| Compound | Symmetry | System | Method | Remark | Result |
|---|---|---|---|---|---|
| HfTi3Si4 | No. 47 | - | GGA-PBEsol | - | volume 14.8 Å³/atom |
| Li2AgSb | No. 63 | +2.4% biaxial strain parallel to (001), zero out-of-plane strain | r²SCAN | - | energy relative to the unstrained cell 4.779 meV/atom; mean in-plane stress, positive in tension 1.460 GPa |
| Ge4SSeTe2 | No. 6 | - | HSE06@PBE | - | calculated smallest direct gap 1.037 eV |
| SnSiO4 | No. 3 | -2.4% biaxial strain parallel to (100) | HSE06@PBE | - | calculated band gap 3.98 eV |
| AuCdPb8 | No. 21 | - | GGA-PBE | doubtful | density of states within about 0.2 eV of the Fermi level 0.403 states/eV per atom |
| MoW3Se6Te2 | - | two-dimensional (2D) nanosheet, +2% in-plane uniaxial strain perpendicular to the shortest lattice vector, other dimensions fixed | GGA-PBEsol | doubtful | ionization energy 4.87 eV |
| Ga4PAsSb2 | No. 82 | - | LDA | - | mean electron effective mass 0.04 m_e |
| B2 MnPd | No. 221 | +0.5% biaxial strain parallel to (001) | GGA-PBEsol | - | density 9.547 g/cm³; mean distance to the nearest neighbour 2.632 Å; shortest distance from Mn to its first shell of neighbours 2.632 Å; longest distance from Mn to its first shell of neighbours 2.632 Å; strain normal to the (001) plane -2.062 % |
| HfZr2TiN4 | No. 25 | +3% biaxial strain parallel to (001) | GGA-PBEsol | - | density of states within about 0.2 eV of the Fermi level 0.370 states/eV per atom; energy relative to the unstrained cell 31.31 meV/atom; mean in-plane stress, positive in tension 14.66 GPa |
| Ga2AlN3 | No. 156 | +2% biaxial strain parallel to (0001) | GGA-PBEsol | - | mean electron effective mass 0.19 m_e |
| Re4SeTe7 | No. 156 | in the W4SeTe7 lattice | rev-vdW-DF2 | - | mean distance to the nearest neighbour 2.677 Å; mean distance from the Re site to its 6 nearest neighbours 2.686 Å |
| Ba3GeSe4 | No. 221 | in the Ba3GeS4 lattice | MACE-MPA-0 (machine-learned potential) | - | lowest optical phonon at the zone centre (negative if imaginary) -151.6 cm⁻¹ |
| orthorhombic CaCl2 | No. 58 | - | GGA-PBEsol | - | bulk modulus 22 GPa |
| ZnCo2Te4 | No. 227 | - | PET-OMat-S (machine-learned potential) | - | lowest optical phonon at the zone centre (negative if imaginary) 74.71 cm⁻¹ |
| PbSiAs2 | No. 160 | 4.5 GPa | PET-MAD-S 1.6+D3(BJ) (machine-learned potential) | - | volume 25.7 Å³/atom |
| Hf2Ti2CN3 | No. 166 | +1.5% uniaxial deformation along [0001] | GGA-PBE | - | density of states within about 0.2 eV of the Fermi level 0.335 states/eV per atom; energy relative to the unstrained cell 3.041 meV/atom; uniaxial stress, positive in tension 5.945 GPa |
| Mn3FeSi4 | No. 146 | - | optB88-vdW | - | net magnetic moment 0.34 μB/atom |
| HfTiN | No. 65 | ε = +2.4% along [010], all other strain components zero | GGA-PBEsol | - | density of states within about 0.2 eV of the Fermi level 0.473 states/eV per atom; energy relative to the unstrained cell 10.06 meV/atom; uniaxial stress, positive in tension 9.563 GPa |
| NbVTi2Si4 | No. 47 | - | WC | - | density of states within about 0.2 eV of the Fermi level 0.578 states/eV per atom |
| CuAu-ordered GaAlN2 | - | - | PET-OMat-S (machine-learned potential) | - | transverse speed of sound in a polycrystal 4.991 km/s; elastic Debye temperature 736.3 K |
| KLaTi2O6 | P4/mmm | - | LDA | - | volume 11.5 Å³/atom |
| Ge2TeSe | - | two-dimensional (2D) nanosheet | GGA-PBE | - | electron affinity 3.52 eV |
| Cr2OSeI2 | No. 25 | - | rev-vdW-DF2 | - | density of states within about 0.2 eV of the Fermi level 0.435 states/eV per atom; spin polarisation near the Fermi level 96.92 %; largest spin moment on one atom 3.118 μB |
| NbWMo2S8 | No. 25 | - | GFN1-xTB (tight binding) | - | bulk modulus 55 GPa |
| Pt2Al3 | No. 164 | - | rSCAN | - | volume 15.9 Å³/atom |
| WSnS4 | No. 65 | 3 GPa | GGA-PBE | - | volume 21.2 Å³/atom |
| Sn2Si4C5Ge | Cm | - | r²SCAN | - | lattice constant a 12.64 Å; lattice constant b 3.342 Å; lattice constant c 8.066 Å; density 4.891 g/cm³; mean distance to the nearest neighbour 1.963 Å; β of the conventional cell 105.9 ° |
| Ga3SbSeTe5 | No. 8 | - | GGA-PBE | - | mean distance from the Ga site to its 6 nearest neighbours 2.983 Å |
| Zn6S5Se | No. 156 | - | GGA-PBEsol | - | formation energy -0.79 eV/atom |
| MgZnSSe | No. 25 | - | GGA-PBE | - | calculated smallest direct gap 1.971 eV |
| MgCdZn2O4 | No. 25 | - | MACE-MPA-0 (machine-learned potential) | - | formation energy -1.74 eV/atom |
| CSi7 | No. 6 | - | GFN1-xTB (tight binding) | - | volume 18.8 Å³/atom |